compound & symmetry & system & theory & remark & result \\
\hline
orthorhombic CoPd(110) slab & Pmmm & 4.2 Å thick film & PBEsol & - & surface formation energy 1.9 J/m^2 \\
tetragonal ordered Al$_{0.75}$In$_{0.25}$ & I4/mmm & neutral In-on-Al antisite (InAl) (site 1 of 2), supercell of 36 atoms & PBE & - & mean radial displacement of the defect's first coordination shell (positive outward) 0.103 angstrom; maximum host-atom displacement 0.201 angstrom \\
tetragonal ordered Cs$_{0.5}$Rb$_{0.5}$Au & P4/mmm & - & LDA & - & energy relative to the composition-weighted average of CsAu and RbAu in their Pm$\bar{3}$m forms 6.990 meV/atom \\
θ-aluminium oxide & C2/m & neutral Al vacancy (VAl) (6-fold site), supercell of 30 atoms & PBE & - & net spin magnetisation per cell 3 Bohr magnetons; max. atomic spin moment m$_{s}$ 0.424 Bohr magnetons \\
rhombohedral ordered In$_{0.25}$Ga$_{0.25}$Al$_{0.5}$Sb(11$\bar{2}$0) slab & R3m & 4.4 Å thick film & PBE & - & calculated minimum direct band gap 1.415 eV \\
monoclinic Ga$_{5}$N$_{2}$Sb$_{2}$As & C2 & - & MACE-MPA-0 (machine-learned potential) & - & cell volume per atom 20 Å3/atom \\
tetragonal ordered Hf$_{0.5}$Ti$_{0.5}$O$_{2}$(110) slab & I4$_{1}$md & 9.4 Å thick film & PBEsol & - & calculated minimum direct band gap 2.948 eV \\
3R-calcium disilicide & R$\bar{3}$m & neutral Si vacancy (VSi), supercell size: 48 atoms, chemical potential limit: Si-rich & PBEsol & - & E$_{f}$ 2.5 eV \\
4H-SiC & P63mc & Ga substituting for Si (site 2 of 2), 1 in 16 & PBE & doubtful: it includes the strain energy of another functional's geometry & substitution energy 2.6 eV \\
trigonal ordered Sc$_{0.5}$Al$_{0.5}$N(11$\bar{2}$0) slab & P3m1 & 6.7 Å thick film & PBEsol & - & calculated bandgap 2.3 eV \\
rhombohedral ordered Sn$_{0.125}$Si$_{0.875}$ & R3 & neutral Si vacancy (VSi) (next to 3 Si), supercell size: 32 atoms, chemical potential limit: Si-rich & LDA & doubtful: it includes the strain energy of another functional's geometry & E$_{f}$ 1.1 eV \\
orthorhombic VTaNbC$_{3}$ & Imm2 & - & PET-MAD-S 1.6 (machine-learned potential) & without LO-TO splitting & highest phonon wavenumber at q = 0 (without LO–TO splitting) 630 1/cm \\